Simulation summary

Crystal  Space group  System  Functional  Result
CaBi2O6  P42/mnm  at 300 K  r2SCAN  frequency below which heat is carried (50%) 55 cm-1; frequency below which heat is carried (90%) 137 cm-1
AlInO3  Pnma  holes  HSE06 + SOC  Seebeck coefficient at 300 K (doping 1e+18 per cm³) 706 μV/K; Seebeck coefficient at 300 K (doping 1e+19 per cm³) 508 μV/K; Seebeck coefficient at 300 K (doping 1e+20 per cm³) 316 μV/K; Seebeck coefficient at 300 K (doping 1e+21 per cm³) 156 μV/K
BiMgO5P  P21/c  temperature: 600 K  r2SCAN  frequency below which heat is carried in 100 nm grains (50%) 51 cm-1; frequency below which heat is carried in 100 nm grains (90%) 382 cm-1
S3Sc2  C2/m  -  r2SCAN  hole Frohlich coupling 1.32; hole polaron binding 61 meV; hole polaron mass 0.86 m_e; mean longitudinal polar phonon 45 meV